Computed values

With DD-PBE0 on HSE06 geometries, we obtain for a pair made of C on the O site and Sc on the Hf site in baddeleyite-type hafnium oxide (charge +1, spin 1, on the O site with 3 Hf at a mean 2.08 Å, about C1 symmetry, nucleus: Hf with 6 O at 2.04 to 2.27 Å and 1 C at 2.46 Å, 2.46 Å from the atom with the most spin) (remark: the ground state is unsure; the isotropic part lacks core polarization) an isotropic hyperfine coupling constant of ¹⁷⁷Hf of 49.9 MHz and a ¹⁷⁷Hf anisotropic hyperfine parameter b (A∥ = a + 2b) of 4.80 MHz.